First-principles data

HISS run on BiCa2LaO6 [R-3, No. 148] finished: bulk modulus = 125 GPa
PBEsol run on AlCuPtTi [F-43m, No. 216] finished: bulk modulus = 180 GPa
PBEsol run on ZnAlPO [Pca21] finished: bulk modulus = 96 GPa
PBEsol run on Ir2NbZr2 [Immm, No. 71] finished: bulk modulus = 194 GPa
MACE-MPA-0 (machine-learned potential) run on PdPtTi2 [P4/mmm, No. 123] finished: bulk modulus = 175 GPa
SevenNet-l3i5 (machine-learned potential) run on BaLaAgS3 [Cmcm] finished: bulk modulus = 45 GPa
MACE-MPA-0 (machine-learned potential) run on HfSnZr [P4/nmm, No. 129] finished: bulk modulus = 103 GPa
PBEsol run on Pb3GeSe4 [P4/mmm] finished: bulk modulus = 55 GPa
MACE-MPA-0 (machine-learned potential) run on AlAsGaInSb2 [Cc, No. 9] finished: bulk modulus = 49 GPa
PBEsol run on AgCaCdLa [P4mm, No. 99] finished: bulk modulus = 44 GPa
EAM (force field) run on Au2CuTa [P4/mmm, No. 123] (remark: doubtful: it relaxed to a cell whose proportions differ from the given one's by over 8%) finished: bulk modulus = 123 GPa
PBEsol run on NbCoNiAl [F-43m] finished: bulk modulus = 203 GPa
PBEsol run on ZrCuAuZn [F-43m] finished: bulk modulus = 145 GPa
PBEsol run on Al3CoNiPt [P4mm, No. 99] finished: bulk modulus = 190 GPa
PBEsol run on Cr [Im-3m] finished: bulk modulus = 285 GPa; vs experiment: bulk modulus 160.2 GPa
LDA run on AsNiTe [Pmn21, No. 31] finished: bulk modulus = 113 GPa
PET-MAD-S 1.6+D3(BJ) (machine-learned potential) run on BrH2La [R-3m, No. 166] finished: bulk modulus = 34 GPa
PET-MAD-S 1.6 (machine-learned potential) run on AgCu4Sn [F-43m, No. 216] finished: bulk modulus = 113 GPa
r²SCAN run on H6InNaRu [P312, No. 149] finished: bulk modulus = 44 GPa
r²SCAN run on Pb4SSeSn2Te4 [Cm, No. 8] finished: bulk modulus = 29 GPa
PET-OMat-S (machine-learned potential) run on NSc2VZn [P4/mmm, No. 123] finished: bulk modulus = 121 GPa
PET-OMat-S (machine-learned potential) run on Mo2NbSi6 [C222, No. 21] finished: bulk modulus = 194 GPa
PET-MAD-S 1.6+D3(BJ) (machine-learned potential) run on AlIn7P8 [R3m, No. 160] finished: bulk modulus = 69 GPa
HSE06 run on Ag3Ca2Sc [P4/mmm, No. 123] finished: bulk modulus = 46 GPa
HSE06 run on As4BGa2In [R3m, No. 160] finished: bulk modulus = 75 GPa
PBEsol run on Ge2Ni3PtSi2 [Amm2, No. 38] finished: bulk modulus = 173 GPa
PBEsol run on Al4InSb5 [Imm2, No. 44] finished: bulk modulus = 51 GPa
PBEsol run on RuW3 [Fm-3m, No. 225] finished: bulk modulus = 322 GPa
PBEsol run on BeHg4S5 [I-4] finished: bulk modulus = 66 GPa
Stillinger-Weber (force field) run on Cd6S2Se3Te [P31m, No. 157] finished: bulk modulus = 54 GPa
HSE06 run on CuSiSn2Sr [I4mm, No. 107] finished: bulk modulus = 61 GPa
PBEsol run on CaHfP [P4/nmm] finished: bulk modulus = 80 GPa